DFT results

Compound & System & Theory & Remark & Result \\
\hline
amorphous SiO₂ with 4.1 OH/nm² & H2 adsorbed on a full inhibitor layer of CF3COOH (bound by CF3COOH + OH* → C2O2F3* + H2O; 3.4 per nm²), simulation cell cross-section 1.45 nm² & r²SCAN+rVV10 & one patch of a glass that a learned potential made; the slab has a lower form & closest H···O contact, H of the molecule to O of the surface 2.82 Å; total Bader charge of the adsorbed molecule 0.01 e \\
bare W(110) surface & HfCl4 adsorbed on a full inhibitor layer of butanethiol (bound by BuSH → C4H9S* + ½ H2; 6.1 per nm²), less one molecule per cell,, lateral cell area 1.48 nm², under 10 Pa of gas & transition-state theory on rev-vdW-DF2//r²SCAN+rVV10 & not checked against measurements; the reference layer relaxed to a lower form; with estimated vibrations & log10 of the fractional coverage of physisorbed or chemisorbed intact molecules in equilibrium with the gas at 250 °C, not counting reactions -9.9 \\
aminated monoclinic HfO2(001), with 3.8 bridging NH2 and 3.8 bridging OH per nm² & MoO2Cl2 adsorbed on a full inhibitor layer of aniline (bound by aniline + NH2* → C6H6N* + NH3; 3.8 per nm²), 1.06 nm² cell & HSE06-D3(BJ)//r²SCAN+rVV10 & not checked against measurements; the slab has a lower form & E_ads of the molecule (negative = bound) -0.72 eV \\
bare Ru(0001) surface & reaction C5H9O2* → C5H9O* + O* at a full inhibitor layer of pivalic acid (bound by tBuCOOH → C5H9O2* + ½ H2; 3.8 per nm²), simulation cell cross-section 1.57 nm² & transition-state theory on r²SCAN+rVV10 & this method missed its lab check on layers' densities and losses; faster ways of decomposing weren't searched; the loss may only thin the layer; the product can fall back, so it assumes a further step that takes 1 s; the products may lie far above their lowest places; with estimated vibrations & log10(r_net / s⁻¹) per site at 150 °C, competing reactions neglected -4.5; log10(r_net / s⁻¹) per site at 250 °C, competing reactions neglected -3.6; log10(r_net / s⁻¹) per site at 350 °C, competing reactions neglected -3.1; log10(r_net / s⁻¹) per site at 450 °C, competing reactions neglected -2.7 \\
bare TiN(100) surface & reaction MoCl5 → MoCl4* + Cl* at a full inhibitor layer of methanesulfonic acid (bound by MeSO3H → CH3SO3* + ½ H2; 5.6 per nm²), less one molecule per cell,, lateral cell area 1.78 nm², under 10 Pa of gas & transition-state theory on rev-vdW-DF2//r²SCAN+rVV10 & not checked against measurements; each molecule is taken to wait as the bound ion; from a constrained structure, not a true saddle; the adsorbed precursor is ionized, so this holds only at about one per cell; with estimated vibrations & Ea(from adsorbed state, 400 °C) in the Arrhenius rate law 0.46 eV; decadic logarithm of the rate coefficient in s⁻¹ for reaction out of the adsorbed state at 400 °C 7.3; log10 of the forward rate per site in s⁻¹ at 400 °C, ignoring the reverse reaction 1.7 \\
Si0.5Ge0.5(100), with OH on each dimer's Si and H on its Ge, on alternate sides of the row & reaction O-[C3H9Si]* + MoCl5 → O-MoCl4* + [C3H9Si]Cl at a full inhibitor layer of (dimethylamino)trimethylsilane (bound by SiMe3(NMe2) + H* → SiC3H9* + C2H7N; 3.3 per nm²), 1.22 nm² cell, gas at 10 Pa & transition-state theory on r²SCAN+rVV10 & not checked against measurements; a higher saddle may lie on the way; an electron may have moved between the precursor and the surface; from a constrained structure, not a true saddle; one random arrangement of the alloy; with estimated vibrations & Ea(from adsorbed state, 400 °C) in the Arrhenius rate law 3.83 eV; log10 of the pre-exponential factor for the reaction from the adsorbed state in s⁻¹ at 400 °C 12.8; decadic logarithm of the rate coefficient in s⁻¹ for reaction out of the adsorbed state at 400 °C -15.9; log10 of the reaction probability at 400 °C -27.9 \\
bare Ta(110) & MoCl5 adsorbed on a full inhibitor layer of aniline (bound by aniline → C6H6N* + ½ H2; 2.4 per nm²), 1.23 nm² cell, gas at 10 Pa & transition-state theory on r²SCAN+rVV10 & not checked against measurements; the adsorbed precursor is ionized, so this holds only at about one per cell; with estimated vibrations & log10 of the fractional coverage of physisorbed or chemisorbed intact molecules in equilibrium with the gas at 400 °C, not counting reactions 0.0 \\
bare Cu(110) surface & reaction [C4H9S]* + HfCl4 → Cl* + [C4H9S]HfCl3 at a full inhibitor layer of butanethiol (bound by BuSH → C4H9S* + ½ H2; 5.6 per nm²), less one molecule per cell,, simulation cell cross-section 1.08 nm² & optB88-vdW//r²SCAN+rVV10 & not checked against measurements; from a constrained structure, not a true saddle; the products lie above the transition state; the top may be a constrained point on the way into the layer & saddle-point energy relative to the isolated reactants 0.07 eV \\
Cu2O(100) with 5.6 bridging OH per nm² (a model of copper's native oxide), carrying the product of O-H* + Ru(acac)2(CO)2 → O-Ru(acac)(CO)2* + Hacac & H2 adsorbed, lateral cell area 1.43 nm², under 10 Pa of gas & transition-state theory on HSE06-D3(BJ)//r²SCAN+rVV10 & not checked against measurements; the precursor's own reaction is doubtful; the reference surface relaxed to a lower form & log10 of the fractional coverage of physisorbed or chemisorbed intact molecules in equilibrium with the gas at 250 °C, not counting reactions -2.1 \\
amorphous Si₃N₄ film surface with NH₂ and NH site densities of 4.3 and 4.3 nm⁻², respectively & bis(1-dimethylamino-2-propoxo)copper adsorbed, simulation cell cross-section 2.33 nm² & transition-state theory on ωB97M-V//r²SCAN+rVV10 & not checked against measurements; one patch of a glass that a learned potential made; the slab has a lower form & activation energy for molecular desorption from the Arrhenius equation at 250 °C 1.33 eV; lg(k_des/s⁻¹), molecular desorption, T = 150 °C 2.7; lg(k_des/s⁻¹), molecular desorption, T = 250 °C 5.7; lg(k_des/s⁻¹), molecular desorption, T = 350 °C 7.8; lg(k_des/s⁻¹), molecular desorption, T = 450 °C 9.2 \\